[r²SCAN+D3(BJ)] CuNb2Se6 (C2/m), 2D sheet, 1L: cleavage energy = 0.4 J/m^2
[r²SCAN+SOC] IrGe2 (Fm-3m), (110) surface, 12.5 Å film (remark: doubtful: it includes the strain energy of another functional's geometry): γ_surf = 1.1 J/m^2
[DFT (LDA)] RbLiZnSe2 (I-4m2), Sb substituting for Se, 1 in 18: total spin moment m_s of the cell = 0.998 μ_B, max. atomic spin moment m_s = 0.262 μ_B
[DFT-HSE06] Mg5MnS6 (C2/m), neutral V_Mg defect (site 2 of 3), 36-atom cell, μ_i = μ_i(pure element): defect formation enthalpy ΔH_f = 4.8 eV
[TPSS] HRhS2 (Pmn21), 2D sheet, 1L: VBM depth below vacuum = 5.5 eV
[DFT-HSE06] MgLaPd2Zn (I-4m2), (100) surface, 8.0 Å film (remark: doubtful): D(E) averaged from about 0.2 eV below to about 0.2 eV above E_F = 0.426 states/eV per atom
[PET-MAD-S 1.6 (machine-learned potential)] AgMg3RhY3Zn (P-6): volume per atom = 22 Å^3/atom
[MS0] SrGa2Al6 (P4/mmm), Ni substituting for Al (site 2 of 3), 1 in 24 (remark: doubtful: it includes the strain energy of another functional's geometry): substitutional energy = -0.6 eV
[DFT-r2SCAN] HfN2W3 (P4mm), neutral V_W defect (site 3 of 3), supercell of 24 atoms: average nearest-neighbor outward relaxation at the defect site = 0.110 Å, max. displacement of host atoms = 0.158 Å
[DFT-r2SCAN] Ba2LaRu6Sb6 (Fmmm): density = 8.298 g cm⁻³, avg. NN distance r_NN = 2.775 Å, unit cell dimension a = 6.342 Å, b-axis length = 11.60 Å, unit-cell parameter c = 19.05 Å, average distance between Ba and its 16 nearest neighbours = 3.625 Å
[DFT-r2SCAN] W2Ru3Co3 (P-6m2), neutral Co vacancy, 24-atom cell: D(E) averaged from about 0.4 eV below to about 0.4 eV above E_F = 0.891 states/eV per atom
[r²SCAN+D3(BJ)-ATM] BaSr3S4 (Cmmm), neutral S vacancy (next to 2 Ba and 4 Sr), 48-atom cell, from the pure elements: defect formation enthalpy ΔH_f = 5.5 eV